DFT results

compound, space group, system, functional, remark, result
Ge7Si25, P1, "(001) surface, ending in Ge2Si2 over 4 Si, from the bulk band edges", HSE06, -, IP 5.05 eV
valentinite (Sb₂O₃), -, interstitial oxygen, HSE06, further charges may be stable, (0/−2) transition level above the valence band 1.57 eV; (0/−2) transition level below the conduction band 1.62 eV
orthorhombic Ca₃InN₃ (010) surface, Cmcm, "top layer Ca, then Ca₂N₃, from the bulk band edges", r2SCAN, -, IP 3.30 eV
fergusonite LuTaO₄, C2/c, lutetium-site magnesium, r²SCAN with HSE06 band edges, -, emission bandwidth at room temperature for electron capture by a center of charge 0 0.73 eV